Simulation summary

formula & system & theory & shortest bond length Ti-N [Å] & longest bond length Ti-N [Å] & bond length Ti-O (to the adsorbate) [Å] \\
\hline
clean TiN(100) & surface Ti atom (bonded to 5 N, and to O of the adsorbate; 0.1 Å below the adsorbate-free surface's top heavy atom; one of 3 alike) beside intact adsorbed tricarbonyl(2,3-dimethylbutadiene)ruthenium, adsorbed at an areal density of 0.86/nm² & r2SCAN+rVV10 & 2.08 & 2.15 & 2.14 \\